We ran DFT-HSE06 on Bi2Cu2ThO4Te2 (I4/mmm) and found that its calculated minimum direct band gap is 0.67 eV, its calculated E_g (with SOC) is 0.06 eV and its calculated direct band gap with SOC is 0.08 eV.
We ran DFT-HSE06 on (C3H6O)(Br2) (C2/c) and found that its calculated minimum direct band gap is 3.69 eV and its calculated E_g (with SOC) is 3.56 eV.